| crystal | space group | system | theory | remark | result |
|---|---|---|---|---|---|
| H-adsorbed bixbyite-phase In2O3(111) (surface density 4.5 H nm⁻², no preadsorbed species) | - | 1.78 nm² surface cell | r2SCAN+rVV10 | a rebuilt layer, which a real surface needn't reach; electrons probably enter the slab's conduction band, so it's sensitive to the cell and method | Q_Bader (mean, before modification) of surface O that ends up bonded to 1 added H -1.24 e; mean Bader charge of surface O bonded to 1 added H, after modification -1.27 e; average initial length of the O–In back bonds left unbroken by the modification, for surface O atoms that bond to 1 added H 2.138 Å; average backbond length to In after the modification for surface O bound to 1 of the added H (intact backbonds only) 2.279 Å |
| wurtzite-structure AlN containing 16.7 at.% gallium and 16.7 at.% lutetium relative to total cations | - | stress-free, Al32Ga8Lu8N48 SQS supercell, one configuration, monodomain | GGA-PBEsol | the same calculation in r2SCAN+rVV10 missed its lab check | piezoelectric charge constant d33 9.8 pm/V; piezoelectric charge constant d31 -4.0 pm/V; piezoelectric charge constant d15 -3.7 pm/V; thin-film piezoelectric coefficient d33,f along c, substrate-clamped 6.34 pm/V |
| the reaction Al(C2H5)F2* → Al(C2H5)F* + F* on Al-terminated RuAl(100) | - | - | RPBE//rev-vdW-DF2 | - | activation energy from the adsorbed reactant 0.93 eV; transition-state energy relative to the gas-phase reactant -0.77 eV |
| electron-induced cleavage of a free W(CO)2(NH3) molecule into neutral W(CO)2, the NH3⁺ fragment ion and 2 outgoing electrons | - | - | CCSD(T)//ωB97X-D3(BJ) | not checked against measurements | thermochemical threshold E_th(0 K) 11.63 eV |
| gas-phase silyl group transfer between Rh(CH2CHCH2)3 and SiH2Cl2 producing Rh(CH2CHCH2)2(SiHCl2) and CH3CHCH2 | - | - | PBE0-D3(BJ)//ωB97X-D3(BJ) | not checked against measurements | H(TS) − H(separated reactants) at 298 K on the singlet (S = 0) surface 18.9 kJ mol⁻¹ |
| N on O's site in amorphous InGaZnO4 of low density (5.53 g/cm³) | - | at an O site originally bonded to Zn at 1.84 Å, Zn at 1.87 Å, In at 2.11 Å | r²SCAN | a learned potential made the glass; not checked against measurements, and a related check on crystals missed; the RPA puts such levels lower in energy; one site in one model; may include the glass's own relaxation | charge-state transition level (+1/−1) under the CBM 0.49 eV |
| solid NiCl2 | R-3m | etch reaction NiCl2(s) + 2 PEt3(g) → NiCl2(PEt3)2(g) | r2SCAN+rVV10 | another spin state is close in energy | overall reaction energy per removed atom -0.92 eV |
| amorphous In-Ga-Zn oxide (In:Ga:Zn = 1:1:2) | - | In atom (neighbours O at 2.05, 2.14, 2.19, 2.22, 2.25 and 2.36 Å; nearest metal Zn at 3.01 Å; 2.95 Å from the defect) at interstitial H (charge +1; as a hydroxyl; nearest metals Zn at 2.4 Å, Zn at 2.6 Å, Zn at 2.9 Å, In at 2.9 Å and In at 3.4 Å) | LAK ΔSCF on r2SCAN geometries | not checked against measurements; a learned potential made the glass; without the cell's charged background, about 0.2 eV higher per unit of positive charge | ΔE_B(In 3d) with respect to the pristine-film In average 0.24 eV |
| amorphous gallium-zinc oxide (1:2 Ga:Zn) | - | O atom (bonded to 1 Ga and 3 Zn; 2.29 Å from the defect) at interstitial H (charge -1; as a hydroxyl; nearest metals Zn at 2.4 Å, Ga at 2.5 Å, Zn at 2.5 Å, Zn at 2.5 Å and Ga at 3.0 Å) | r²SCAN | such values missed their lab check; a learned potential made the glass; metals trap two of the electrons, and in HSE06 such forms are almost never as stable as charge +1; the sign means little, as η is near 1 | oxygen-17 quadrupolar coupling C_Q 2.75 MHz; EFG asymmetry parameter η 0.96 |
| CH3CO(ads) → CH3(ads) + CO(ads) on O-covered Ru(0001), initial O coverage 13.8 atoms nm⁻² | - | surface cell area 1.02 nm² | r2SCAN+rVV10//rev-vdW-DF2 | not checked against measurements | ΔE_rxn (species adsorbed separately) 0.37 eV |
| HfO2 | Pca21 | vacancy of Hf next to a vacancy of O, charge -1, spin 1/2, on the O site with 3 Hf at a mean 2.10 Å, about C1 symmetry, nucleus: Hf with 8 O at 2.05 to 2.71 Å, 2.71 Å from the atom with the most spin | HSE | this charge is never the stable one; the electron may be partly the host's own | Voronoi atomic spin population ρ -0.008 electrons; p contribution to the site's PAW-sphere spin magnetisation -0.001 electrons; integrated d spin density inside the atomic PAW sphere -0.007 electrons |
| polar dissociation of an isolated MoOClBr molecule to MoOCl⁺ and Br⁻ by electron impact | - | - | PBE0-D3(BJ)//ωB97X-D3(BJ) | not checked against measurements | thermochemical threshold E_th(0 K) 8.85 eV |
| gas-phase abstraction Ir(EtCp)(chd) + H → Ir(cyclo[C(CHCH3)CHCHCHCH])(chd) + H2 | - | chd: 1,3-cyclohexadiene | transition-state theory with Eckart tunneling on ωB97M-V//ωB97X-D3(BJ) | not checked against measurements | log10 k_HPL at 100 °C (k in cm³/molecule/s) -14.1; log10 k_HPL at 200 °C (k in cm³/molecule/s) -13.5; log10 k_HPL at 300 °C (k in cm³/molecule/s) -13.0; log10 k_HPL at 400 °C (k in cm³/molecule/s) -12.6 |
| dissociative electron ionisation of an isolated HO2 molecule giving neutral O2, H⁺ and 2 outgoing electrons | - | parent molecule: hydroperoxyl radical | CCSD(T)//ωB97X-D3(BJ) | not checked against measurements | thermochemical threshold E_th(0 K) 15.65 eV |
| B at the Σ9 (221)[1-10] symmetric tilt grain boundary in fcc Ir | - | interstitial, 1.13 solute atoms per nm² | PBEsol + Landauer transport | the same calculation in r2SCAN missed its lab check on pure metals' clean boundaries; may not be converged | solute-induced increase in specific grain boundary resistance 0.020 fΩ m²; AR 0.630 fΩ m²; electron reflection coefficient R (mean) 55.5 %; Landauer–Büttiker conductance per unit area 0.8799 ×10¹⁵ S/m² |
| BN | F-43m | coherent twin boundary on (111), a rotation twin, under 2% tensile biaxial strain in the plane | HSE06 on r2SCAN geometries | - | electron potential-energy step across the fault, towards the cation face 0.056 eV |
| 2H-WS2 | P6_3/mmc | Cd incorporated on the W sublattice | G0W0 from r2SCAN + r2SCAN+rVV10 relaxation energies | a doubtful quasiparticle; not converged with the cell's size; not checked against measurements | charge-state transition level (−1/−2) referenced to the VBM 1.18 eV |
| bare monoclinic ZrO2(-111) | - | surface Zr atom (bonded to 5 O, and to Cl of the adsorbate; 0.8 Å below the adsorbate-free surface's top heavy atom) beside reacted AlCl3 (split into AlCl2 (on O and Zr) and Cl (on Zr)), coverage 0.75 per nm² | HSE06 ΔSCF on r2SCAN+rVV10 geometries | its lab check passed, but had no case like this; its calibration, in a metal, may not carry over; other products may be lower; less sure for a transition metal in a compound | binding energy E_b of the zirconium 3d5/2 level with respect to the vacuum level of the surface without adsorbates (calibrated to one measured line) 186.74 eV |
| substitutional silicon on an titanium site in a-Ti42Si8N50 | - | averaged over the different sites | RPBE on r2SCAN geometries | not checked against measurements; a learned potential made the glass | ΔE_sub, reference: bulk Si, bulk Ti 1.87 eV |
| MoSi2 | I4/mmm | Mn incorporated on the Si sublattice | RPBE | - | on-site magnetic moment of the Mn point defect, component along the net moment of the supercell 3.50 μ_B |
| CuAl2 | I4/mcm | freestanding 0.75-nm-thick (101)-oriented thin film, 12 atomic planes, both surfaces ending in Al 0.34 Å above the adjacent Cu plane as cut | r²SCAN | this method missed its lab check on elements' work functions | work function 4.59 eV |
| heavily doped InAs (F-43m) with 1.56% substitution of In by Zn ([Zn] = 2.8×10²⁰ cm⁻³) | - | neutral dopants in a periodic supercell, lattice constants fixed at the undoped r2SCAN+rVV10 values, without SOC | r²SCAN | the same calculation in HSE06 missed its lab check | absorption-edge blueshift of the pristine host in the rigid-band approximation (RBA) at equivalent hole doping 0.247 eV; rigid-band m*_opt of the dopant-free host at matched hole concentration 0.468 mₑ; unscreened ħω_p (undoped host, rigid bands, same hole concentration) 0.904 eV |
| reaction Ir(EtCp)* + H* → Ir* + EtCpH* on Si-terminated IrSi(011) (axes b < a < c) | - | EtCpH: 1-ethylcyclopentadiene | harmonic transition-state theory on rev-vdW-DF2 | this method missed its lab check on barriers; the saddle is only one stage's, and another may be higher; a much lower path may exist; DFT didn't follow the whole path | log₁₀(k_1/s⁻¹), forward step, per site with θ = 1 for each adsorbed reactant, T = 200 °C -12.9; log₁₀(k_1/s⁻¹), forward step, per site with θ = 1 for each adsorbed reactant, T = 300 °C -8.5; log₁₀(k_1/s⁻¹), forward step, per site with θ = 1 for each adsorbed reactant, T = 400 °C -5.4; log10 of the reverse rate constant in s⁻¹ at 300 °C, per site at unit coverages 2.5 |
| a C dangling bond (backed by three Si) near the interface of SiO2 on the polar faces of 4H-SiC | - | 0.8 Å into the 4H-SiC from interface 2, the C face, (000-1), of 4H-SiC against SiO2, total charge +1, reaction: among the atoms of C-H + H in a bond of the channel, a step that breaks C-H and Si-H and forms C-H and C-Si | r²SCAN | one path at one site in one model; the reactants have a lower arrangement; the same calculation in HSE06 missed its lab check | energy of the initial state relative to the neutral dangling bond alone, H2 in the gas and a hole at the valence edge of 4H-SiC -1.14 eV |